transition-state theory on r2SCAN+rVV10 (no better than guessing on published processes) gives the initial uptake of tetrakis(dimethylamido)hafnium after the inhibitor (dimethylamino)trimethylsilane (100 Pa; a full layer wherever it stays) on bare W(110) versus bare amorphous Al2O3 (gas-phase precursor at a pressure of 10 Pa) (remark: this method missed its lab check on sticking probabilities; first steps on ideal surfaces, not a film's selectivity; one patch of a glass that a learned potential made; this approach missed its lab check on selectivity; uptake on W(110) may be too high; uptake on bare Al2O3 may be too high) a log10 of the uptake rate on W(110) over that on bare Al2O3 (150 °C) of -0.7.